DFT results

Task: estimate the optB88-vdW result for TiNb2Pt4Al (R-3m) (on the lattice of TiNb2Ru4Al).
Answer: density of states N(E) averaged over approximately E_F ± 0.2 eV 0.727 states/eV per atom

Task: estimate the PBEsol result for Zn₄GeSb₃ (Pm3̄m) (at the lattice parameters of Au₄GeSb₃).
Answer: density of states N(E) averaged over approximately E_F ± 0.2 eV 0.477 states/eV per atom

Task: estimate the r2SCAN+D3(BJ) result for CaCuAsF (P4/nmm).
Answer: density of states N(E) averaged over approximately E_F ± 0.2 eV 0.371 states/eV per atom

Q: What does r2SCAN+SOC give for MgTiAu₄ (Cmmm)?
A: The density of states N(E) averaged over approximately E_F ± 0.2 eV is 0.334 states/eV per atom.

Q: What does AM05 give for Au₂Al₂C₃ (R3m)?
A: The density of states N(E) averaged over approximately E_F ± 0.2 eV is 0.418 states/eV per atom.

Task: estimate the LAK result for Co₂NiGa₃ (P4/mmm) (ε_biax = -1.5% in the (001) plane).
Answer: density of states N(E) averaged over approximately E_F ± 0.2 eV 0.307 states/eV per atom

Task: estimate the HSE06 result for AlNi (C2/m).
Answer: density of states N(E) averaged over approximately E_F ± 0.2 eV 0.267 states/eV per atom

Q: What does r2SCAN+D3(BJ) give for rhenium hexafluoride (R3̄) (at the lattice parameters of MnF₆)?
A: The density of states N(E) averaged over approximately E_F ± 0.2 eV is 0.731 states/eV per atom, the spin polarization near the Fermi level is 100 % and the largest local magnetic moment (spin contribution) is 0.555 μ_B.

Q: What does TPSS give for Cd2BiCl (R3m)?
A: The density of states N(E) averaged over approximately E_F ± 0.2 eV is 0.187 states/eV per atom and the mean magnitude of the group velocity on the Fermi surface is 3.658 10⁵ m/s.

Task: estimate the PBEsol result for Tl₂LiMnH₆ (P3̄m1) (P = 2 GPa).
Answer: density of states N(E) averaged over approximately E_F ± 0.2 eV 0.296 states/eV per atom, spin polarization near the Fermi level -98.38 %, largest local magnetic moment (spin contribution) 1.992 μ_B, E_MAE (easy axis > 0) -0.011 meV per atom, K_u -0.167 MJ/m³ and μ_orb of the most magnetic element -0.004 μ_B

Q: What does BEEF-vdW give for Mg3Sc2Co2 (C2/m)?
A: The density of states N(E) averaged over approximately E_F ± 0.2 eV is 0.728 states/eV per atom.

Q: What does HSE06 give for URuAl5 (P4/mmm) (remark: not the ground state)?
A: The density of states N(E) averaged over approximately E_F ± 0.2 eV is 0.434 states/eV per atom, the spin polarization near the Fermi level is 17.75 % and the largest local magnetic moment (spin contribution) is 1.964 μ_B.

Q: What does HSEsol give for Au4Cu3 (Immm)?
A: The density of states N(E) averaged over approximately E_F ± 0.2 eV is 0.190 states/eV per atom.

Q: What does r2SCAN+D3(BJ) give for CuSnZn₂O₄ (Imm2)?
A: The density of states N(E) averaged over approximately E_F ± 0.2 eV is 0.216 states/eV per atom.

Task: estimate the MS0 result for Zr4N5 (I4/m) (+0.8% biaxial strain in the (001) plane).
Answer: density of states N(E) averaged over approximately E_F ± 0.2 eV 0.198 states/eV per atom

Q: What does MS0 give for GaB₄P₅ (R3m) (ε_biax = -0.5% in the (0001) plane)?
A: The density of states N(E) averaged over approximately E_F ± 0.2 eV is 0.056 states/eV per atom.